First-principles data

## P_Si + H near the HfSiO$_{4}$/Si(001) interface, depth 3.2 Å in the Si, upper (001) face against HfSiO$_{4}$, interface 1
TASK results
remark: one site in one model; a metastable level in HSE06; its depth differs with its charge; the same calculation in HSE06 missed its lab check
E$_{t}$ − E$_{v}$ (+2/+1), Si: 1.00 eV

## interstitial Si near the interface of Si4O5N2 on Si(001), 0.3 Å into the amorphous Si4O5N2 from interface 1, bonded to 1 N + 3 Si at charge +2, bonded to 1 O + 2 Si at charge -2
HSE06 hybrid DFT results
remark: one site in one model; one charge is only metastable; includes a wider rearrangement of the stack; the defect moves or rebonds away from this site; a charge may be bound only by the small cell; this method missed its lab check
E$_{t}$ − E$_{v}$ (-1/-2), Si: 1.63 eV
E$_{c}$ − E(-1/-2), Si: -0.50 eV
defect level (-1/-2) above E$_{V}$ of a-Si$_{4}$O$_{5}$N$_{2}$: 4.11 eV
(-1/-2) charge transition level below the CBM of amorphous Si$_{4}$O$_{5}$N$_{2}$: 1.89 eV

## V_Si defect near SiO$_{2}$-covered Si(001) (model 3), depth 0.5 Å in Si (interface 1), site coordinated by 4 Si
r2SCAN meta-GGA results
remark: one site in one model; one charge is only metastable; includes a wider rearrangement of the stack; its rebonding leaves an atom further out short of a bond; the same calculation in HSE06 missed its lab check
E$_{t}$ − E$_{v}$ (0/-2), Si: 1.56 eV
E$_{t}$ − E$_{v}$ (-1/-2), Si: 1.56 eV

## interstitial hydrogen near the Si$_{2}$N$_{2}$O/Si(001) heterointerface, Δz = 5.6 Å into Si from interface 1, 2 Si bonded in the +1 state, 1 Si in the -1 state
HSE06 hybrid DFT results
remark: one site in one model; a metastable level; this method missed its lab check
E$_{t}$ − E$_{v}$ (+1/0), Si: 0.95 eV
E$_{c}$ − E(+1/0), Si: 0.18 eV
defect level (+1/0) above E$_{V}$ of a-Si$_{2}$N$_{2}$O: 2.43 eV
(+1/0) charge transition level below the CBM of amorphous Si$_{2}$N$_{2}$O: 2.58 eV

## interstitial oxygen near the HfO$_{2}$/Si(001) heterointerface, 0.7 Å into the Si from interface 1, the upper (001) face of Si against HfO2, bonded to 2 Si at charge 0, bonded to 1 Hf + 2 Si at charge -2
TASK results
remark: one site in one model; one charge is only metastable; the same calculation in HSE06 missed its lab check
E$_{t}$ − E$_{v}$ (0/-2), Si: 1.35 eV

## single Si vacancy in the near-interface region of Si$_{3}$N$_{4}$ on (111)-oriented Si, 0.7 Å into Si from interface 1, site bonded to 1 N and 3 Si
r2SCAN meta-GGA results
remark: one site in one model; a nearby site is lower; a lower state of another sort isn't counted; the defect moves or rebonds away from this site; includes a wider rearrangement of the stack; the same calculation in HSE06 missed its lab check
E$_{t}$ − E$_{v}$ (+1/0), Si: 0.09 eV

## O vacancy near an interface of the Hf$_{0.5}$Zr$_{0.5}$O$_{2}$/SiO$_{2}$/Si(001) stack, 0.1 Å into the amorphous SiO2 from interface 2, the first interface of SiO2 with Hf0.5Zr0.5O2
HSE06 hybrid DFT results
remark: one site in one model; this method missed its lab check
E$_{t}$ − E$_{v}$ (+2/+1), Si: 0.99 eV
E$_{t}$ − E$_{v}$ (+1/0), Si: 1.02 eV

## interstitial H near the interface of ZrO2/SiO2 on Si(001), 1.3 Å into the amorphous SiO2 from interface 1, the upper (001) face of Si against SiO2, bonded to 1 O at charge +1, bonded to 1 Si at charge -1
HISS results
remark: one site in one model; its rebonding leaves an atom further out short of a bond; the same calculation in HSE06 missed its lab check
E$_{t}$ − E$_{v}$ (+1/0), Si: 0.67 eV